## VNi5As in P4/mmm, no. 123
GGA-PBEsol results
density of electronic states g(E) within roughly 0.2 eV on either side of the Fermi level: 0.976 states/eV per atom
spin polarisation in the vicinity of the Fermi level: 33.07 %
largest local spin magnetic moment μ_spin: 0.591 Bohr magnetons
MCA energy (positive for easy-axis anisotropy): 0.013 meV/atom
magnetocrystalline anisotropy energy density (positive for an easy axis): 0.174 MJ/m³
orbital moment of the most magnetic element: -0.003 Bohr magnetons

## Pt2S3Te in P3m1
rev-vdW-DF2 results
density of electronic states g(E) within roughly 0.2 eV on either side of the Fermi level: 0.229 states/eV per atom